DFT results

transition-state theory on HSE06-D3(BJ)//r2SCAN+rVV10 run on hydroxylated m-ZrO2(-111) with 4.5 × 10¹⁴ bridging OH/cm², reaction C3H9Si* + H2 → C3H10Si + H* at a full inhibitor layer of (dimethylamino)trimethylsilane (bound by SiMe3(NMe2) + H* → SiC3H9* + C2H7N; 3.0 per nm²), supercell area 1.33 nm², p_gas = 10 Pa (remark: r2SCAN+rVV10 missed its lab check on layers' densities and losses; with estimated vibrations) finished: log10 of the rate constant of the reaction from the adsorbed state in s⁻¹ (250 °C) = -10.8
r2SCAN with HSE06 band edges run on ordered In0.125Al0.875N (space group No. 8), P-for-Al substitution, ordered alloy, Wyckoff position 2a, coordinated by 4 N at an average distance of 1.91 Å (remark: a further charge may be stable) finished: highest stable charge = 2 e, lowest stable charge = 0.00 e
r2SCAN with half a core hole run on InGaZnO4 in a low-density amorphous state at 5.53 g/cm³, O atom (neighbours Ga at 1.83 Å (which has 4 O), Zn at 1.96 Å (4 O), In at 2.06 Å (5 O)), sample 4, generated by quenching, no defect introduced, smeared by 1 eV, energy axis anchored to the peak position measured for ZnO (remark: such values missed their lab check; a learned potential made the glass) finished: onset of the O K-edge absorption (where the cross-section reaches 0.25 Mb) = 531.30 eV, centroid of the O K-edge absorption (over 528 to 548 eV) = 538.81 eV, peak energy of the O K-edge absorption (1st of 4 peaks) = 532.2 eV, peak energy of the O K-edge absorption (2nd of 4 peaks) = 535.9 eV, peak energy of the O K-edge absorption (3rd of 4 peaks) = 537.9 eV, peak energy of the O K-edge absorption (4th of 4 peaks) = 540.4 eV
r2SCAN run on amorphous In-Ga-Zn oxide (In:Ga:Zn = 10:1:1), O atom (bonded to 4 In; to 3 In without the defect; 2.73 Å from the defect) at an O vacancy holding two H (charge 0; as two H on metals; the missing O was bonded to 3 In; nearest metals In at 1.7 Å, In at 2.3 Å, In at 2.3 Å, In at 3.1 Å and In at 3.6 Å) (remark: such values missed their lab check; a learned potential made the glass) finished: quadrupole coupling C_Q of ¹⁷O = 1.82 MHz, field-gradient asymmetry η = 0.54
r2SCAN ΔSCF on r2SCAN+rVV10 geometries run on β-Si3N4(0001) with 6.0 NH2 and 6.0 NH per nm², Si atom (in Cl4H2NSi2; bonded to 3 Cl and Si) of the adsorbed product of the step N-Si(SiCl3)Cl2* + NH3 → N-Si(SiCl3)Cl(NH2)* + HCl (earlier: Si2Cl6 binds at N-H and loses Cl as HCl; SiCl3 = trichlorosilyl), coverage 0.67 per nm² (remark: its lab check passed, but had no case like this; the product may have lower forms) finished: core-level Si 2p3/2 binding energy (from the vacuum level of the adsorbate-free surface, calibrated to one measured line) = 106.95 eV, core-level Si 2p3/2 binding-energy shift (relative to the substrate's own line) = 2.28 eV, initial-state part of the Si 2p3/2 shift (relative to the substrate's own line) = 2.19 eV, final-state (screening) part of the Si 2p3/2 shift (relative to the substrate's own line) = 0.09 eV
CCSD(T)//ωB97X-D3(BJ) run on IrI(CO)2 + CO dissociation channel of the isolated IrI(CO)3 molecule (remark: not checked against measurements) finished: bond dissociation energy at 0 K = 1.51 eV
one-shot HSE06 on r2SCAN+rVV10 orbitals and geometries run on unsupported (101) nanosheet comprising 4 cationic layers of t-Hf0.5Zr0.5O2 (P42/nmc), indices in the a, b, c = 3.6, 3.6, 5.2 Å setting, Hf/Zr alternating plane by plane, adsorbate-free (remark: not checked against measurements; the k-mesh can miss a band edge) finished: electron affinity (from the bulk band edge, face with the higher vacuum level) = 2.33 eV, electron affinity (from the bulk band edge, face with the lower vacuum level) = 2.30 eV
LDA run on tetragonal Hf0.5Zr0.5O2:Ga,Ta (P42/nmc, 6.25% Ga and 6.25% Ta relative to all cations), zero external stress, random alloy modelled by one Hf14Zr14Ga2Ta2O64 SQS (remark: the same calculation in r2SCAN+rVV10 missed its lab check) finished: energy relative to the polar Pca21 phase = 15.4 meV per formula unit